DFT results

Formula	Space group	Case	Functional	Result
Mo8W2Nb	C2/m	+1.2% biaxial strain in the (001) plane	MACE-MPA-0 (machine-learned potential)	strain energy 5.571 meV per atom; mean biaxial stress (tension positive) 4.589 GPa
Ga5Al3Ca2	Amm2	+3% biaxial strain in the (010) plane, other dimensions held	PET-OMat-S (machine-learned potential)	strain energy 13.41 meV per atom; mean biaxial stress (tension positive) 3.202 GPa
CZSiS	Pmn21	+3% uniaxial strain along [010]	MACE-MPA-0 (machine-learned potential)	strain energy 4.205 meV per atom; tension-positive uniaxial stress 2.430 GPa
Pd8SeS	P-4	-1.6% uniaxial strain along [100]	SevenNet-l3i5 (machine-learned potential)	strain energy 1.303 meV per atom; tension-positive uniaxial stress -1.648 GPa
Cd3Hg2S4Te	R3m	+2.25% biaxial strain in the (10-10) plane, other dimensions held	DFT-PBEsol	strain energy 9.171 meV per atom; mean biaxial stress (tension positive) 2.536 GPa
RuSc6Te2	P-62m	-2.25% uniaxial strain along [1-100]	DFT-r2SCAN	strain energy -1.260 meV per atom; tension-positive uniaxial stress -1.023 GPa
GaAlLi2K4P4	I222	+1.5% biaxial strain in the (001) plane	MACE-MPA-0+D3(BJ) (machine-learned potential)	strain energy 2.294 meV per atom; mean biaxial stress (tension positive) 1.084 GPa
C6FI2N3O6	C2	+2% uniaxial strain along [001], other dimensions held	r2SCAN+D3(BJ)	strain energy 0.635 meV per atom; tension-positive uniaxial stress 0.613 GPa
SrSbVO5	P-1	-3% biaxial strain in the (100) plane, other dimensions held	SevenNet-0 (machine-learned potential)	strain energy 6.215 meV per atom; mean biaxial stress (tension positive) -2.240 GPa
Ni5CoO8	F-43m	-2% biaxial strain in the (111) plane	CHGNet 0.3.0 (machine-learned potential)	strain energy 3.274 meV per atom; mean biaxial stress (tension positive) -2.936 GPa
Ti2Sn	P63/mmc	+3% uniaxial strain along [11-20]	PET-MAD-S 1.6 (machine-learned potential)	strain energy 7.603 meV per atom; tension-positive uniaxial stress 4.464 GPa
InPt2	P63/mmc	+1% biaxial strain in the (0001) plane	MACE-MPA-0 (machine-learned potential)	strain energy 3.680 meV per atom; mean biaxial stress (tension positive) 3.348 GPa
BaSrNiSbO6	F-43m	+1% biaxial strain in the (001) plane	PET-MAD-S 1.6 (machine-learned potential)	strain energy 1.764 meV per atom; mean biaxial stress (tension positive) 2.265 GPa
cubic Al3Pu	-	+1.5% biaxial strain in the (001) plane	MACE-MPA-0 (machine-learned potential)	strain energy 4.180 meV per atom; mean biaxial stress (tension positive) 2.219 GPa
CaBaNH	P63mc	+2.4% uniaxial strain along [0001], other dimensions held	DFT-PBEsol	strain energy 2.290 meV per atom; tension-positive uniaxial stress 1.769 GPa
C4H8N10O8	P-1	-3% biaxial strain in the (001) plane	r2SCAN+D3(BJ)	strain energy 2.538 meV per atom; mean biaxial stress (tension positive) -1.345 GPa